Calculated properties

## orthorhombic titanium ruthenium arsenide (TiRuAs) (space group Pnma, no. 62)
r2SCAN, from the Fermi surface results
average plasma frequency ω<sub>p</sub>: 2.60 eV

## tetragonal thorium osmium arsenide (Th<sub>5</sub>OsAs<sub>4</sub>) (space group P4/nmm, no. 129)
r2SCAN, from the Fermi surface results
average plasma frequency ω<sub>p</sub>: 3.23 eV

## monoclinic ThCCl (space group C2/m, no. 12)
r2SCAN+rVV10, from the Fermi surface results
average plasma frequency ω<sub>p</sub>: 3.01 eV

## tetragonal lanthanum iridium germanide (LaIr<sub>2</sub>Ge<sub>2</sub>) (space group I4/mmm, no. 139)
r2SCAN, from the Fermi surface results
average plasma frequency ω<sub>p</sub>: 4.11 eV

## orthorhombic gadolinium palladium boride (GdPd<sub>7</sub>B<sub>2</sub>) (space group C222, no. 21)
r2SCAN, from the Fermi surface results
average plasma frequency ω<sub>p</sub>: 3.00 eV

## orthorhombic lanthanum yttrium germanide (LaYGe<sub>3</sub>) (space group C222<sub>1</sub>, no. 20)
r2SCAN, from the Fermi surface results
average plasma frequency ω<sub>p</sub>: 1.15 eV

## tetragonal Sc<sub>4</sub>Hf<sub>3</sub>Os<sub>5</sub> intermetallic (space group P4/mmm, no. 123)
r2SCAN, from the Fermi surface results
average plasma frequency ω<sub>p</sub>: 2.13 eV

## trigonal Lu<sub>2</sub>NBr<sub>2</sub> (space group P-3m1, no. 164)
r2SCAN+rVV10, from the Fermi surface results
average plasma frequency ω<sub>p</sub>: 3.39 eV

## monoclinic nickel cobalt iron selenide (NiCoFe<sub>2</sub>Se<sub>8</sub>) (space group P2<sub>1</sub>/c, no. 14)
r2SCAN+rVV10, from the Fermi surface results
average plasma frequency ω<sub>p</sub>: 0.79 eV

## Zr2TcH6 (space group I4/mmm)
r2SCAN, from the Fermi surface results
average plasma frequency ω<sub>p</sub>: 3.48 eV

## rhombohedral AuIn<sub>2</sub> intermetallic (space group R-3m, no. 166)
r2SCAN, from the Fermi surface results
average plasma frequency ω<sub>p</sub>: 4.28 eV

## tetragonal thorium bismuth antimonide (Th<sub>6</sub>Bi<sub>2</sub>Sb) (space group I4/mmm, no. 139)
r2SCAN+rVV10, from the Fermi surface results
average plasma frequency ω<sub>p</sub>: 3.94 eV